Computed values

formula & space group & system & theory & remark & result \\
\hline
ClF3 adsorbed on a free monolayer of MoS2 & - & coverage 0.72 per nm², intact & r2SCAN+rVV10 & - & net Bader charge of the adsorbate -0.15 e; shift in the local vacuum level above the surface upon adsorption 0.41 eV \\
Al2 Pt1 & No. 225 & substitutional chlorine impurity at the aluminum site & r²SCAN & - & defect relaxation volume (192-site supercell) 6.9 Å^3; distance from the point-defect atom to the closest platinum atom 2.68 Å; Q_Bader(Cl), defect atom -0.54 e \\
La1 Rh3 Si2 & No. 191 & r²SCAN geometry & HSE06 & - & ballistic conductance per unit area across the (0001) plane 0.636 ×10¹⁵ S/m²; ballistic conductance per unit area across the (10-10) plane 0.220 ×10¹⁵ S/m²; ballistic conductance per unit area across the (11-20) plane 0.220 ×10¹⁵ S/m²; ballistic conductance per unit area across the (10-11) plane 0.537 ×10¹⁵ S/m² \\
polar orthorhombic (Pca21) Hf0.5Zr0.5O2 with Ga on 6.25% of the cation sites and compensating vacancies on 1.56% of the O sites & - & (001) film at -1% biaxial strain, one quasi-random Hf15Zr15Ga2O63 cell, uniform polarization reversal with the polar and spacer layers swapping roles & r2SCAN+rVV10 & not checked against measurements & ferroelectric switching barrier 46.6 meV per formula unit; ΔE(reversed − initial), same dopant site occupancy 25.5 meV per formula unit; Psp (half the switching charge along c) 48.4 μC/cm² \\
Mo1 Si2 & No. 139 & boron interstitial & r2SCAN + defect scattering theory & not checked against measurements; only the initial slope, as a whole at.% may add far less; may not be converged with the cell's size & Δρ0,avg/c in the dilute limit 128 μΩ cm per at.%; a-axis residual resistivity per atomic percent in the dilute limit 128 μΩ cm per at.%; out-of-plane (c-axis) residual resistivity per at.%, dilute limit 128 μΩ cm per at.% \\
amorphous In-Ga-Zn-O (In:Ga:Zn = 2:1:2) & - & O atom (neighbours Ga at 1.86 Å (which has 4 O), Ga at 1.92 Å (5 O), Zn at 1.97 Å (4 O)), quenched structure 1, no defects, broadening of 1 eV, energy axis shifted so the ZnO peak matches experiment & LAK with a full core hole on r2SCAN geometries & not checked against measurements; a learned potential made the glass & X-ray absorption cross section at the single peak of the oxygen K edge 1.26 Mb \\
gas-phase dissociation SnH(NMe2)2 → Sn(NMe2)2 + H & - & - & ωB97M-V//ωB97X-D3(BJ) & not checked against measurements & bond dissociation energy (BDE) at 0 K 1.17 eV \\
charge-compensated Ba-doped tetragonal Hf0.5Zr0.5O2 (P42/nmc) with Ba on 3.12% of cation sites and vacancies on 1.56% of O sites & - & polar-phase (001) in-plane lattice, ε∥ = -3%, this phase in its lowest-energy epitaxial orientation, single quasirandom Zr16Hf15BaO63 supercell & r2SCAN+rVV10 & the tetragonal cell is distorted, and is tetragonal only on average & crystal volume per cation-sublattice site 33.04 Å^3; average in-plane stress (positive = tensile, negative = compressive) -10.3 GPa \\
TiSi & Pnma & 0.2 at.% excess Si & RPBE + dilute-defect thermodynamics & the same calculation in r2SCAN missed its lab check on diffusion in compounds & Ea^eff (V_Si, a axis, 300 °C), formation + migration 6.35 eV; Ea^eff (V_Ti, a axis, 300 °C), formation + migration 3.76 eV; total effective activation energy along a for diffusion by vacancy pairs (divacancies) at 300 °C, formation plus migration 5.21 eV; apparent activation energy of a-axis diffusion by the Si interstitial mechanism at 300 °C, including defect formation and migration 3.02 eV \\
gas-phase reaction Si(vinyl)4 → SiH(vinyl)3 + C2H2 & - & - & CCSD(T)//PBE0-D3(BJ) & not checked against measurements & 298 K reaction enthalpy 175.7 kJ mol⁻¹ \\
reaction Si(OH)3-SiH3 + OH⁻ (Si-Si cleavage, aqueous, Si cluster model) & - & with 6 extra explicit water molecules and 1 M etchant, via an associative route & LC-ωPBE-D3(BJ)/SMD//B3LYP-D4 & this method missed its lab check; the change with temperature is unreliable & common logarithm of the transition-state theory (TST) rate per bond per second in 1 molar etchant at 80 °C 4.1 \\
an extra In atom in amorphous Si2N2O & - & charge +3, Fermi level at mid-gap, mean over cells' lowest sites & HSE06 on r2SCAN geometries & not checked against measurements; a learned potential made the glass; the guest binds to a flaw of the glass in some cells & formation energy with μ_In set to the energy of an isolated In atom 2.89 eV \\
gas-phase electron-impact dissociative ionization CF2CFCF2 + e⁻ → F⁺ + CF2CFCF + 2e⁻ & - & parent molecule: pentafluoroallyl radical & PBE0-D3(BJ)//ωB97X-D3(BJ) & not checked against measurements & thermodynamic threshold (T = 0 K) 22.01 eV \\
diamond cubic Si & No. 227 & substitutional vanadium, lowest formation energy configuration for each q & DD-r2SCAN & - & relaxation volume of the defect with charge -1, electron chemical potential at the VBM 6.4 Å^3; relaxation volume ΔV_rel of the -1 charge state, Fermi energy at the conduction band edge 9.1 Å^3; rate of change of the formation energy with equibiaxial tensile strain in (001), charge -1, Fermi level at the top of the valence band -50 meV/%; dE_f/dε (uniaxial stress ∥ [110], tensile ε > 0, q = -1, EF = E_VBM) -23 meV/% \\
unsupported 5-cation-layer Hf0.5Zr0.5O2 (111) slab cleaved from the monoclinic P21/c phase & - & alternating planes of hafnium and zirconium, uptake of 1 HCl per 49 Å² cell on each face & r2SCAN+rVV10 & not checked against measurements; sensitive to the arrangement of H & absolute vacuum-level difference between the two surfaces 0.03 eV; ionisation potential shift relative to the clean slab (measured from the bulk valence band maximum, averaged over the two faces) 0.82 eV \\
wurtzite GaN & P63mc & Cu on Ga's site, charge -1, spin 1/2, about Cs symmetry, nucleus: N with 3 Ga at 1.90 to 1.91 Å and 1 Cu at 2.05 Å, 2.05 Å from the atom with the most spin & HSE06 & - & smallest-magnitude principal value of the ¹⁴N hyperfine tensor 0.67 MHz; ¹⁴N principal hyperfine coupling constant (middle by magnitude) 1.16 MHz; A(¹⁴N) principal value (largest in magnitude) 5.70 MHz; core-polarization correction to the ¹⁴N Fermi-contact hyperfine coupling -1.29 MHz \\
S at the Σ3 (111)[1-10] symmetric tilt grain boundary (coherent twin) in fcc Cu & - & 1.51 solute atoms per nm² & r²SCAN & this method missed its lab check; the solute's site lies off the boundary plane & most negative segregation energy among the sites, from the most stable site in bulk Cu (negative = attractive) -0.01 eV \\
a free-standing (-111) film of 10 cation layers cut from monoclinic (P21/c) ZrO2 & - & bare & r2SCAN+rVV10 & not checked against measurements; the k-mesh can miss a band edge & χ (bulk CBM, two-surface average) 3.03 eV \\
bare NiSi(010), in the setting Pnma, whose b is the shortest axis & - & Cl atom (bonded to Si of the surface) of reacted TiCl4 (split into Cl3Ti (on Ni and Si) and Cl (on Si)), coverage 0.89 per nm² & RPBE ΔSCF on r2SCAN+rVV10 geometries & its lab check passed, but had no case like this; the thin slab distorts; the surface is metastable, as it has a lower form; other products may be lower & Cl 2p3/2 XPS peak position on a Fermi-referenced binding-energy scale calibrated with one measured line 198.41 eV \\
a-Al2O3 slab with 7.2 surface OH per nm² & - & Mo(CO)6 adsorbed on a full inhibitor layer of butanoic acid (bound by nPrCOOH + OH* → C4H7O2* + H2O; 4.5 per nm²), slab cell with a surface area of 1.11 nm² & transition-state theory on ωB97M-V//r2SCAN+rVV10 & not checked against measurements; one patch of a glass that a learned potential made; the slab has a lower form; with estimated vibrations & molecular desorption activation energy from the local Arrhenius slope at 250 °C 0.42 eV; log10 k_des (k_des in s⁻¹) for desorption of the intact molecule at 150 °C 11.3; log10 k_des (k_des in s⁻¹) for desorption of the intact molecule at 250 °C 12.3; log10 k_des (k_des in s⁻¹) for desorption of the intact molecule at 350 °C 13.0 \\
SiH2CH3(ads) → SiHCH3(ads) + H(ads) on Si-terminated CoSi2(111) & - & - & RPBE//rev-vdW-DF2 & not checked against measurements & energy change of the surface reaction, each species adsorbed on its own -0.39 eV \\
methylated amorphous SiO2 (a model of SiOCH), with 2.8 Si-CH3 and 1.4 OH per nm² & - & reaction O-H* + SiMe3(OMe) → O-SiMe3* + MeOH (SiMe3(OMe) = methoxytrimethylsilane), 1.45 nm² cell, gas at 10 Pa & transition-state theory on rev-vdW-DF2//r2SCAN+rVV10 & this method missed its lab check on sticking probabilities; one patch of a glass that a learned potential made; the slab may have a lower form & Arrhenius parameter Ea for the rate constant from the adsorbed state at 250 °C 1.35 eV; common logarithm of the forward reaction rate coefficient (per second, from the adsorbed state) at 250 °C -1.3; log10(k_rev/s⁻¹) at 250 °C -1.4; log10 of the reactive uptake coefficient at 250 °C -12.3 \\
wurtzite AlN & No. 186 & substitutional carbon impurity at the nitrogen site, charge state -1 & HSE06 & - & C–Al distance to the 3 nearest Al neighbors 1.88 Å; radial force constant kr between C and each of its 3 nearest Al neighbours 13.7 eV/Å²; 4th shortest C–Al interatomic distance 1.91 Å; spring constant along the line from carbon to the 4th closest aluminum atom 11.7 eV/Å² \\
Al1 Ru1 & No. 221 & step (edge ∥ [011]) on the (100) surface (Al termination), one-layer steps separated by 4.2 Å terraces on vicinal (2 -1 1), unreconstructed and stoichiometric, minimum-energy edge termination in PBEsol with chemical potentials halfway between their limits, edge atom with fewest neighbors is Al with 6 & RPBE on rescaled PBEsol geometries & the same calculation in r2SCAN+rVV10 missed its lab check & E_step per period along the step 1192 meV; formation energy per unit length of step edge 279.1 meV/Å \\
Ru(0001) with no preadsorbed species & - & band of the symmetric Ru-F stretch of F bonded to three Ru (one mode per cell) at the reacting site after the step MoF6 → MoF5* + F*, A_cell = 1.0 nm² & r2SCAN+rVV10 & such values missed their lab check in r2SCAN+rVV10; the product may have lower forms & ω_harm 386 cm^-1 \\
gas-phase protolysis Ru(CH3)Cp(CO)2 + HCl → RuCpCl(CO)2 + CH4 & - & - & PBE0-D3(BJ)//ωB97X-D3(BJ) & the same calculation in ωB97M-V missed its lab check on transition metals' reaction enthalpies & ΔHr(T = 298 K) -96.4 kJ mol⁻¹ \\
rutile TiO2 & - & (001) film strained 25% of the way to the lattice of MoO2, space group I212121, the ideal rutile cell's axes a ≤ b, single domain at 0 K and fixed strain & r2SCAN+rVV10 with PBEsol's Born charges and ε∞ & this method missed its lab check; its symmetry isn't settled; undoped rutile TiO2 comes out much too soft & orientationally averaged static dielectric constant 240; static out-of-plane permittivity 346; total (electronic + ionic) dielectric constant along a 187; static dielectric tensor component εbb 187; static dielectric constant along c 346 \\
initially bare MgO(100), after replacing 0.7 O per nm² by 2 Cl each & - & reaction O(surface) + 2 HCl(g) → 2 Cl(surface) + H2O(g), A = 1.41 nm² per surface cell & HSE06//r2SCAN+rVV10 & not checked against measurements & avg. reaction energy, zero to current coverage -0.77 eV \\
a-HfO2 slab with 6.7 surface OH per nm² & - & reaction O-H* + HfCl4 → O-HfCl3* + HCl at a full inhibitor layer of acetylacetone (enol) (bound by Hacac + OH* → C5H7O2* + H2O; 3.3 per nm²), slab cell with a surface area of 1.19 nm² & ωB97M-V//r2SCAN+rVV10 & not checked against measurements; one patch of a glass that a learned potential made; the top may be a constrained point on the way into the layer & ΔETS (vs. separated reactants) -0.22 eV; shift of the transition-state energy by the inhibitor, inhibited less uninhibited surface, each at its best site 1.38 eV \\
amorphous In-Ga-Zn-O (In:Ga:Zn = 5:1:6) & - & O atom (bonded to 1 In and 3 Zn; 3.25 Å from the defect) at an O vacancy (charge 0; the missing O was bonded to 2 In and 2 Zn; nearest metals In at 1.4 Å, Zn at 2.2 Å, Zn at 2.6 Å, Zn at 2.6 Å and In at 2.7 Å) & HSE06 on r2SCAN geometries & such values missed their lab check; a learned potential made the glass & NQCC C_Q for ¹⁷O 3.20 MHz \\
c-BP & - & substitutional molybdenum impurity at the boron site, defect conc. 1E20/cm3, q = +1, 2 unpaired e⁻, excl. free-carrier scattering & r2SCAN + T-matrix and Boltzmann transport & this method missed its lab check on dopants that give free carriers; leaves out scattering by the defect's spin or reorientation & LTC at 300 K with the defect modelled solely by its mass difference ΔM 149 W/(m K); phonon thermal conductivity at 300 K with defect-induced force-constant changes but no mass difference 176 W/(m K) \\
F on O's site in amorphous In-Zn oxide (In:Zn = 2:1) & - & at an O site originally bonded to Zn at 1.90 Å, In at 2.05 Å, In at 2.08 Å, Fermi level at the conduction band minimum, against ½F2 and ½O2 & DD-PBE0 & a learned potential made the glass; not checked against measurements; one site in one model & E_form, charge state +1 -1.16 eV \\